Cs2TeBr4Cl2 (I4/mmm) by r2SCAN+rVV10 shifted to the HSE06 gap → onset of direct absorption at 1 per μm 2.99 eV, theoretical onset above band gap 0.37 eV, onset of direct absorption at 10 per μm 3.07 eV, direct absorption at 589 nm 0.00 per μm, efficiency of an ideal solar cell 0.5 μm thick by direct absorption 4.0 %
C8H5NO8U (C2/c) by r2SCAN+rVV10 shifted to the HSE06 gap → onset of direct absorption at 1 per μm 4.26 eV, theoretical onset above band gap 0.02 eV, onset of direct absorption at 10 per μm 5.01 eV, direct absorption at 589 nm 0.00 per μm, efficiency of an ideal solar cell 0.5 μm thick by direct absorption 0.0 %
Na5IBr4 (I4/mmm) by r2SCAN+rVV10 shifted to the HSE06 gap → onset of direct absorption at 1 per μm 5.08 eV, theoretical onset above band gap 0.12 eV, onset of direct absorption at 10 per μm 6.05 eV, direct absorption at 589 nm 0.00 per μm, efficiency of an ideal solar cell 0.5 μm thick by direct absorption 0.0 %
cobalt niobium oxide (CoNb2O6) (C2/m) by r2SCAN+U shifted to the HSE06 gap → onset of direct absorption at 1 per μm 3.11 eV, theoretical onset above band gap 0.35 eV, onset of direct absorption at 10 per μm 3.75 eV, direct absorption at 589 nm 0.00 per μm, efficiency of an ideal solar cell 0.5 μm thick by direct absorption 3.7 %
BaCdSn2F8 (P2/m) by r2SCAN+rVV10 shifted to the HSE06 gap → onset of direct absorption at 1 per μm 4.19 eV, theoretical onset above band gap 0.34 eV, onset of direct absorption at 10 per μm 4.23 eV, direct absorption at 589 nm 0.00 per μm, efficiency of an ideal solar cell 0.5 μm thick by direct absorption 0.0 %
CaH2P2O7 (C2/c) by r2SCAN shifted to the HSE06 gap → onset of direct absorption at 1 per μm 8.17 eV, theoretical onset above band gap 0.47 eV, onset of direct absorption at 10 per μm 9.38 eV, direct absorption at 589 nm 0.00 per μm, efficiency of an ideal solar cell 0.5 μm thick by direct absorption 0.0 %
Ra3Sc2O5F2 (I4/mmm) by r2SCAN shifted to the HSE06 gap → onset of direct absorption at 1 per μm 5.16 eV, theoretical onset above band gap 0.32 eV, onset of direct absorption at 10 per μm 5.78 eV, direct absorption at 589 nm 0.00 per μm, efficiency of an ideal solar cell 0.5 μm thick by direct absorption 0.0 %
cesium potassium silver oxide (CsK2AgO2) (I4/mmm) by r2SCAN+rVV10 shifted to the HSE06 gap → onset of direct absorption at 1 per μm 3.27 eV, theoretical onset above band gap 0.48 eV, onset of direct absorption at 10 per μm 4.23 eV, direct absorption at 589 nm 0.00 per μm, efficiency of an ideal solar cell 0.5 μm thick by direct absorption 2.4 %
Ca2Mn(BO3)2 (C2/m) by r2SCAN+U shifted to the HSE06 gap → onset of direct absorption at 1 per μm 5.44 eV, theoretical onset above band gap 0.82 eV, onset of direct absorption at 10 per μm 6.55 eV, direct absorption at 589 nm 0.00 per μm, efficiency of an ideal solar cell 0.5 μm thick by direct absorption 0.0 %
C7H11MnN5O7 (P-1) by r2SCAN+rVV10 shifted to the HSE06 gap → onset of direct absorption at 1 per μm 3.94 eV, theoretical onset above band gap 0.11 eV, onset of direct absorption at 10 per μm 5.42 eV, direct absorption at 589 nm 0.00 per μm, efficiency of an ideal solar cell 0.5 μm thick by direct absorption 0.1 %
AgGeTaO5 (C2/c) by r2SCAN shifted to the HSE06 gap → onset of direct absorption at 1 per μm 4.48 eV, theoretical onset above band gap 0.52 eV, onset of direct absorption at 10 per μm 4.65 eV, direct absorption at 589 nm 0.00 per μm, efficiency of an ideal solar cell 0.5 μm thick by direct absorption 0.0 %
cesium lanthanum tin bromide (CsLaSnBr6) (P312) by r2SCAN+rVV10 shifted to the HSE06 gap → onset of direct absorption at 1 per μm 4.11 eV, theoretical onset above band gap 0.01 eV, onset of direct absorption at 10 per μm 4.25 eV, direct absorption at 589 nm 0.00 per μm, efficiency of an ideal solar cell 0.5 μm thick by direct absorption 0.0 %
cesium lithium gold fluoride (Cs2LiAu3F12) (R-3) by r2SCAN shifted to the HSE06 gap → onset of direct absorption at 1 per μm 4.69 eV, theoretical onset above band gap 0.10 eV, onset of direct absorption at 10 per μm 6.59 eV, direct absorption at 589 nm 0.00 per μm, efficiency of an ideal solar cell 0.5 μm thick by direct absorption 0.0 %
K6Fe2O5 (Cm) by r2SCAN+U shifted to the HSE06 gap → onset of direct absorption at 1 per μm 3.00 eV, theoretical onset above band gap 0.24 eV, onset of direct absorption at 10 per μm 3.55 eV, direct absorption at 589 nm 0.00 per μm, efficiency of an ideal solar cell 0.5 μm thick by direct absorption 4.7 %
Li6FeO4 (P42/nmc) by r2SCAN+U shifted to the HSE06 gap → onset of direct absorption at 1 per μm 3.52 eV, theoretical onset above band gap 0.60 eV, onset of direct absorption at 10 per μm 6.10 eV, direct absorption at 589 nm 0.00 per μm, efficiency of an ideal solar cell 0.5 μm thick by direct absorption 1.2 %
RbCdCrBr6 (P312) by r2SCAN+U+rVV10 shifted to the HSE06 gap → onset of direct absorption at 1 per μm 3.29 eV, theoretical onset above band gap 0.10 eV, onset of direct absorption at 10 per μm 3.41 eV, direct absorption at 589 nm 0.00 per μm, efficiency of an ideal solar cell 0.5 μm thick by direct absorption 2.2 %
C12H12Cl4Cu2N6 (C2/c) by r2SCAN+rVV10 shifted to the HSE06 gap → onset of direct absorption at 1 per μm 2.91 eV, theoretical onset above band gap 0.04 eV, onset of direct absorption at 10 per μm 3.53 eV, direct absorption at 589 nm 0.00 per μm, efficiency of an ideal solar cell 0.5 μm thick by direct absorption 3.9 %
Rb3PmSm2S6 (C2/m) by r2SCAN+rVV10 shifted to the HSE06 gap (remark: 4f levels left out) → onset of direct absorption at 1 per μm 3.65 eV, theoretical onset above band gap 0.51 eV, onset of direct absorption at 10 per μm 3.74 eV, direct absorption at 589 nm 0.00 per μm, efficiency of an ideal solar cell 0.5 μm thick by direct absorption 0.6 %
Na2Hg(SO4)2 (C2/c) by r2SCAN shifted to the HSE06 gap → onset of direct absorption at 1 per μm 4.94 eV, theoretical onset above band gap 0.69 eV, onset of direct absorption at 10 per μm 5.51 eV, direct absorption at 589 nm 0.00 per μm, efficiency of an ideal solar cell 0.5 μm thick by direct absorption 0.0 %
manganese tungsten oxide (Mn3WO6) (R3) by r2SCAN+U shifted to the HSE06 gap → onset of direct absorption at 1 per μm 3.15 eV, theoretical onset above band gap 0.10 eV, onset of direct absorption at 10 per μm 3.33 eV, direct absorption at 589 nm 0.00 per μm, efficiency of an ideal solar cell 0.5 μm thick by direct absorption 3.0 %
potassium actinium niobium oxide (KAc2NbO6) (C2/m) by r2SCAN shifted to the HSE06 gap → onset of direct absorption at 1 per μm 5.41 eV, theoretical onset above band gap 0.22 eV, onset of direct absorption at 10 per μm 5.66 eV, direct absorption at 589 nm 0.00 per μm, efficiency of an ideal solar cell 0.5 μm thick by direct absorption 0.0 %
zinc indium chromium chloride (ZnIn2CrCl6) (Cm) by r2SCAN+U+rVV10 shifted to the HSE06 gap → onset of direct absorption at 1 per μm 4.06 eV, theoretical onset above band gap 0.78 eV, onset of direct absorption at 10 per μm 5.12 eV, direct absorption at 589 nm 0.00 per μm, efficiency of an ideal solar cell 0.5 μm thick by direct absorption 0.6 %
usovite-type Ba2CaCuV2F14 by r2SCAN+U shifted to the HSE06 gap → onset of direct absorption at 1 per μm 3.30 eV, theoretical onset above band gap 0.00 eV, onset of direct absorption at 10 per μm 3.37 eV, direct absorption at 589 nm 0.00 per μm, efficiency of an ideal solar cell 0.5 μm thick by direct absorption 1.2 %
potassium thallium indium iodide (K2TlInI4) (P2/m) by r2SCAN+rVV10 shifted to the HSE06 gap → onset of direct absorption at 1 per μm 3.48 eV, theoretical onset above band gap 0.21 eV, onset of direct absorption at 10 per μm 4.02 eV, direct absorption at 589 nm 0.00 per μm, efficiency of an ideal solar cell 0.5 μm thick by direct absorption 1.5 %
CaMnP2O7 (P-1) by r2SCAN+U shifted to the HSE06 gap → onset of direct absorption at 1 per μm 6.40 eV, theoretical onset above band gap 0.60 eV, onset of direct absorption at 10 per μm 8.00 eV, direct absorption at 589 nm 0.00 per μm, efficiency of an ideal solar cell 0.5 μm thick by direct absorption 0.0 %
RbCu2ICl2 (P21/m) by r2SCAN+rVV10 shifted to the HSE06 gap → onset of direct absorption at 1 per μm 3.87 eV, theoretical onset above band gap 0.34 eV, onset of direct absorption at 10 per μm 4.44 eV, direct absorption at 589 nm 0.00 per μm, efficiency of an ideal solar cell 0.5 μm thick by direct absorption 0.4 %
strontium titanium niobium oxide (Sr4Ti3Nb2O15) (R-3m) by r2SCAN shifted to the HSE06 gap → onset of direct absorption at 1 per μm 3.60 eV, theoretical onset above band gap 0.48 eV, onset of direct absorption at 10 per μm 3.92 eV, direct absorption at 589 nm 0.00 per μm, efficiency of an ideal solar cell 0.5 μm thick by direct absorption 0.9 %
barium copper uranium oxide (Ba2CuUO6) (I4/m) by r2SCAN shifted to the HSE06 gap → onset of direct absorption at 1 per μm 3.28 eV, theoretical onset above band gap 0.12 eV, onset of direct absorption at 10 per μm 4.17 eV, direct absorption at 589 nm 0.00 per μm, efficiency of an ideal solar cell 0.5 μm thick by direct absorption 2.0 %
C2H3N3OS (P-1) by r2SCAN+rVV10 shifted to the HSE06 gap → onset of direct absorption at 1 per μm 4.50 eV, theoretical onset above band gap 0.05 eV, onset of direct absorption at 10 per μm 4.87 eV, direct absorption at 589 nm 0.00 per μm, efficiency of an ideal solar cell 0.5 μm thick by direct absorption 0.0 %
barium magnesium titanium nitride (BaMg3TiN4) (Cm) by r2SCAN shifted to the HSE06 gap → onset of direct absorption at 1 per μm 3.63 eV, theoretical onset above band gap 0.30 eV, onset of direct absorption at 10 per μm 3.77 eV, direct absorption at 589 nm 0.00 per μm, efficiency of an ideal solar cell 0.5 μm thick by direct absorption 0.7 %
Bi6MgO8(SO4)2 (C2) by r2SCAN shifted to the HSE06 gap with spin–orbit coupling → onset of direct absorption at 1 per μm 4.03 eV, theoretical onset above band gap 0.05 eV, onset of direct absorption at 10 per μm 4.60 eV, direct absorption at 589 nm 0.00 per μm, efficiency of an ideal solar cell 0.5 μm thick by direct absorption 0.0 %
thallium manganese aluminum fluoride (TlMnAlF6) (P312) by r2SCAN+U shifted to the HSE06 gap → onset of direct absorption at 1 per μm 5.71 eV, theoretical onset above band gap 0.20 eV, onset of direct absorption at 10 per μm 6.96 eV, direct absorption at 589 nm 0.00 per μm, efficiency of an ideal solar cell 0.5 μm thick by direct absorption 0.0 %